| Crystal | Space group | Case | Theory | Compression modulus [GPa] | measured |
|---|---|---|---|---|---|
| YTiSn | #129 | - | PET-OMat-S (machine-learned potential) | 72 | - |
| GaAlP2 | #115 | - | DFT-PBEsol | 86 | - |
| Ta2MoN3 | #174 | - | MACE-MPA-0 (machine-learned potential) | 291 | - |
| B2 AgCd | - | - | DFT-PBEsol | 97 | - |
| Hf | Fm-3m | - | DFT-r2SCAN | 103 | Hf (hexagonal, P63/mmc): bulk modulus 110 GPa |
| ScAlN2 | #166 | [0001], [11-20] shear strain component = +3.38% | DFT-PBEsol | 232 | - |
| Al3Cu | Pm-3m | - | PET-OMAD-S (machine-learned potential) | 85 | - |
| GaBNAs | #187 | +1% biaxial strain parallel to (0001) | PBE+D3(BJ) | 67 | - |
| B2 RhAl | - | at a pressure of 3 GPa | DFT-PBEsol | 227 | - |
| B2 TiOs | #221 | - | PET-OMAD-S (machine-learned potential) | 234 | - |
| CuIr | #123 | - | PET-OMAD-S (machine-learned potential) | 234 | - |
| body-centered cubic Nb | - | at a pressure of 3 GPa | PET-OMAD-S (machine-learned potential) | 158 | Nb (Im-3m): bulk modulus 171 GPa (isothermal, K' fixed at ultrasonic value, high-pressure X-ray diffraction) |
| Zr2RuC | #194 | - | DFT-PBEsol | 189 | - |
| hcp Ru | #194 | - | DFT-PBEsol | 349 | bulk modulus 320.8 GPa (298 K, isothermal) |
| Sr5CaN2Bi2 | #139 | - | DFT-PBEsol | 49 | - |
| TaTiMo2 | Cmm2 | - | DFT-PBEsol | 208 | - |